Calculated properties

* cubic Ti₄BN₃ [No. 221], using the Zr₄BN₃ cell parameters: LDA+SOC D(E) averaged from about 0.2 eV below to about 0.2 eV above E_F 0.507 states/eV per atom
* rhombohedral Ti₂C [No. 166]: rMS-RPBEl D(E) averaged from about 0.2 eV below to about 0.2 eV above E_F 0.662 states/eV per atom, mean Fermi velocity ⟨v_F⟩ 2.953 10⁵ m/s
* NbRuNiAl [I-4m2], at 4 GPa: MVS D(E) averaged from about 0.2 eV below to about 0.2 eV above E_F 0.650 states/eV per atom, mean Fermi velocity ⟨v_F⟩ 2.417 10⁵ m/s
* monoclinic Zr₅Mo [No. 12]: optB88-vdW D(E) averaged from about 0.2 eV below to about 0.2 eV above E_F 1.338 states/eV per atom
* Ta4CoCuAl4 [Amm2]: DFT-LDA D(E) averaged from about 0.2 eV below to about 0.2 eV above E_F 0.666 states/eV per atom, spin polarization ratio near the Fermi energy 0.10 %, maximum spin magnetic moment on a single atom 0.099 μ_B
* trigonal SnSi₅ [No. 156], using the GeSi₅ cell parameters: DFT-LDA D(E) averaged from about 0.2 eV below to about 0.2 eV above E_F 0.120 states/eV per atom
* PtNi2Si4 [R-3m]: HSE06 hybrid DFT D(E) averaged from about 0.2 eV below to about 0.2 eV above E_F 0.211 states/eV per atom, Hill shear modulus 70.30 GPa, E_VRH 187.0 GPa, second-order elastic constant C11 263.0 GPa, second-order elastic constant C12 183.2 GPa, second-order elastic constant C13 90.90 GPa
* tetragonal HfPt₂B₂ [No. 139]: r²SCAN+rVV10 D(E) averaged from about 0.2 eV below to about 0.2 eV above E_F 0.303 states/eV per atom
* orthorhombic Ta₃Mn [No. 65], using the W₃Mn cell parameters: AM05 D(E) averaged from about 0.2 eV below to about 0.2 eV above E_F 0.845 states/eV per atom, mean Fermi velocity ⟨v_F⟩ 4.408 10⁵ m/s
* cubic Sn₃Ge₅ [No. 215]: GGA-PBEsol D(E) averaged from about 0.2 eV below to about 0.2 eV above E_F 0.080 states/eV per atom
* Ba2SrInC [P4/mmm]: MS2 D(E) averaged from about 0.2 eV below to about 0.2 eV above E_F 1.628 states/eV per atom
* cubic CrFeCoPb [No. 216], using the CrFeCoGe cell parameters: HISS D(E) averaged from about 0.2 eV below to about 0.2 eV above E_F 0.349 states/eV per atom, spin polarization ratio near the Fermi energy 41.32 %, maximum spin magnetic moment on a single atom 3.497 μ_B
* rhombohedral Al₅P₃NSb [No. 160]: HSE06 hybrid DFT D(E) averaged from about 0.2 eV below to about 0.2 eV above E_F 0.070 states/eV per atom
* tetragonal TiNb₂CN₂ [No. 139]: r2SCAN meta-GGA D(E) averaged from about 0.2 eV below to about 0.2 eV above E_F 0.335 states/eV per atom, directionally averaged bare plasma frequency 7.355 eV, in-plane Drude plasma frequency 8.851 eV, c-axis unscreened plasma energy 2.365 eV, mean ρ_0 × λ over crystal directions 7.657 10⁻¹⁶ Ω m², resistivity–mean free path product in the basal plane 5.353 10⁻¹⁶ Ω m²
* Ba3SrN4Br2 [P1]: GGA-PBEsol D(E) averaged from about 0.2 eV below to about 0.2 eV above E_F 0.470 states/eV per atom, Hill shear modulus 20.76 GPa, E_VRH 53.54 GPa, ν_VRH 0.289, polycrystalline P-wave velocity 3.682 km/s, polycrystalline transverse sound velocity 2.005 km/s
* Mo2IrNi [I4/mmm]: HSE06 hybrid DFT D(E) averaged from about 0.2 eV below to about 0.2 eV above E_F 0.549 states/eV per atom, mean Fermi velocity ⟨v_F⟩ 5.179 10⁵ m/s